First-principles data

[DFT-PBEsol] GaB2P3 (P3m1), neutral P vacancy defect (Vac(P)) (site 5 of 6), 48-atom simulation cell, with respect to the elemental phases: formation energy = 2.88 eV
[r²SCAN+D3(BJ)] Ti4Nb3 (I4/mmm), (001) surface, slab thickness = 11.1 Å: density of states within about 0.2 eV of the Fermi level = 1.581 states/eV per atom
[DFT (LDA)] WIr2Ga, (110) thin film, roughly 10 angstroms thick: work function = 5.05 eV
[r²SCAN+SOC] Zr4CuAs (P4/mcc), Au substitutional on Cu (Au(Cu)), substitution level 1/4: density of states within about 0.4 eV of the Fermi level = 0.800 states/eV per atom
[HISS] tin sesquiselenide (R-3m), two-dimensional crystal, 3-layer slab: computed band gap = 0.00 eV
[HISS] InBiO2 (R-3m), (10-10) surface, 8.7 Å film: computed band gap = 0.00 eV
[mBJ] Li4LaSb3O8 (I4mm): hole mass (harmonic mean over directions) = 0.340 m_e
[AM05] TaNbW4Mo10 (P4/mmm): density of states within about 0.4 eV of the Fermi level = 0.501 states/eV per atom
[DFT-PBEsol] AgCu7 (P4/mmm), (110) surface, slab thickness = 5.5 Å (remark: doubtful): density of states within about 0.2 eV of the Fermi level = 0.315 states/eV per atom
[PET-OMat-S (machine-learned potential)] HfPd2Ag (P4/mmm): formation energy = -0.57 eV/atom
[DFT (LDA)] trigonal GeSb4Te7, Lu substituting for Sb (site 1 of 2), site fraction 1/12: computed widest gap near the Fermi level = 0.416 eV, computed gap between filled and empty levels = 0.416 eV; vs experimental value: GeSb4Te7 (amorphous): optical gap = 0.5 eV (film, optical transmission)
[r²SCAN+D3(BJ)] In2Sb4Se4Te5 (Cm): volume = 29.9 Å³/atom
[DFT (r2SCAN)] Fe3N2 (Pnma), (001) surface, slab thickness = 16.5 Å: density of states within about 0.2 eV of the Fermi level = 0.505 states/eV per atom, spin polarisation near the Fermi level = -35.68 %, largest spin moment on one atom = 3.246 μB
[DFT-PBEsol] CrWB8 (Pmmm): formation energy = -0.24 eV/atom
[DFT (r2SCAN)] Ta2NbFe9 (R-3m), neutral Ta vacancy defect (Vac(Ta)), 36-atom simulation cell, with respect to the elemental phases: formation energy = 3.36 eV
[DFT-PBEsol] BaLaCuSe3 (Pnma), Ca substitutional on La (Ca(La)), substitution level 1/8: substitution energy = 1.47 eV